Calculated properties

Q: What does PBE0 give for CsCl-type HfCo?
A: The spin moment of hafnium is 0.32 Bohr magnetons and the spin moment of cobalt is 1.74 Bohr magnetons.